Simulation summary

Ag2Te in Cmcm / DFT (PBE) / formation energy from the elements 0.0 eV atom⁻¹ [measured: Ag2Te (monoclinic, P21/c): formation enthalpy = -36 kJ/mol (298 K)]
rhombohedral Ni16N3 in No. 166 / DFT (r2SCAN) / magnetic moment per atom 0.4 μB/atom
tetragonal K2HgSnTe4 in No. 121 / DFT (r2SCAN) / volume per atom 35 Å^3/atom
triclinic Ba3Si4B4O17 in No. 1 / G0W0@r2SCAN / calculated minimum direct gap minus fundamental gap from G0W0, excluding exciton binding 0.05 eV